At the DFT-PBEsol level, the Ga3PAs2(10-10) surface [#186] (6.8 Å thick layer) shows a computed smallest direct gap of 1.054 eV.
At the DFT-PBEsol level, the IrRu(1 1 0) surface [#123] (9.5 Å thick layer) shows a mean distance to the nearest neighbour of 2.620 Å, a distance between the film's outermost nuclei of 7.451 Å and a shortest distance between two atoms of 2.598 Å.
According to DFT-r2SCAN, In on the Ti site (In_Ti) in rutile TiO2 (+1.2% (001) epitaxial strain, dopant fraction 1/8) (remark: doubtful: it includes the strain energy of another functional's geometry) has a substitution energy of 6.7 eV.
According to DFT (LDA), the (11-20) surface of ScAlO3 [R3c] (7.5 Å film) has an ionization potential of 6.9 eV.
At the DFT-PBE level, TaScO4 [#4] (remark: doubtful) shows a hole mass (harmonic mean over directions) of 2.977 m_e.
At the DFT-PBE level, Mn3CdZn2Te6 [#149] (remark: not the ground state; doubtful: the cell and its end members may not have kept one structure) shows an energy of mixing from CdMnTe2 and ZnMnTe2 in the P312 structure of 6.327 meV/atom.
According to DFT-PBEsol, a neutral Se-on-S antisite defect (Se_S) (site 3 of 3) in Zn4HgS3Se2 [#8] (30-site supercell) has a mean outward shift of the defect site's first shell of neighbours of 0.087 Å and a largest shift of a host atom of 0.097 Å.
According to DFT-PBEsol, the zinc-blende AlAs(1 1 0) surface [#216] (14.1 Å thick layer) has a surface energy of 0.8 J/m2.
At the DFT-PBE level, the (11-20) surface of ScNbCo2Sb2 [R3m] (4.2 Å film) shows an ionization potential of 3.9 eV.
At the LAK level, the Cu3KS2(1 0 0) surface [#12] (19.8 Å thick layer) shows an electron affinity of 2.8 eV.
At the DFT (LDA) level, the dhcp Ag(0001) surface (11.7 Å thick layer) shows a density of states within about 0.2 eV of the Fermi level of 0.287 states/eV per atom.
According to DFT-PBE, a neutral As vacancy (next to 4 In) in GaInAsSb [P3m1] (36-atom cell, from the pure elements) (remark: doubtful) has a formation energy of 2.1 eV.